Calculated properties

Q: What does r²SCAN give for Nb3Te4 in P63/m, hexagonal?
A: The calculated band-gap energy is 0.00 eV.
When it is measured, the band gap is 0 eV (Nb3Te4 type, a metal, no gap).

Q: What does DD-RSH-CAM with spin-orbit coupling give for chalcopyrite BeSiAs2?
A: The calculated band-gap energy is 1.59 eV.

Q: What does HSE06 give for BaTe2O6 in Cmcm, orthorhombic?
A: The calculated band-gap energy is 3.33 eV.

Task: estimate the GW (G₀W₀@r2SCAN) result for BeCdSn2P4 in I-4, tetragonal (start: r²SCAN).
Answer: calculated band-gap energy 1.65 eV

Task: estimate the HSE06 result for ZnTiN2 in P3m1, trigonal.
Answer: calculated band-gap energy 2.15 eV

Task: estimate the HSE06 result for ordered ZnSe0.25S0.75 in I-42m, tetragonal.
Answer: calculated band-gap energy 3.09 eV

Q: What does r2SCAN+rVV10 give for CdGaON in Pca21, orthorhombic?
A: The calculated band-gap energy is 0.85 eV.

Task: estimate the an optimally tuned hybrid with spin-orbit coupling result for Hg3SiS2F6 in P-3m1, trigonal.
Answer: calculated band-gap energy 5.28 eV

Q: What does r²SCAN give for Co3Ir2 in C2/m, monoclinic?
A: The calculated band-gap energy is 0.00 eV.

Task: estimate the r2SCAN+rVV10 result for defect chalcopyrite ZnGa2Te4 in I-4, tetragonal.
Answer: calculated band-gap energy 1.38 eV
In experiments on ZnGa2Te4 (I-4), the band gap is 1.35 eV (defect chalcopyrite, 298 K).

Q: What does r²SCAN give for CaLaGa3 in Cmcm?
A: The calculated band-gap energy is 0.00 eV.

Q: What does HSE06 give for InAl2N3 in Cmc21, orthorhombic?
A: The calculated band-gap energy is 3.51 eV.

Task: estimate the HSE06 result for Tl2ZrO3 in Pnma, orthorhombic.
Answer: calculated band-gap energy 2.08 eV

Q: What does HSE06 give for Ga4SiO8 in C2/m?
A: The calculated band-gap energy is 4.60 eV.

Task: estimate the r2SCAN+rVV10 result for Ba6BiP3 in P21/m, monoclinic.
Answer: calculated band-gap energy 0.69 eV

Task: estimate the HSE06 result for ordered In0.25Al0.75Sb in P-43m, cubic.
Answer: calculated band-gap energy 1.51 eV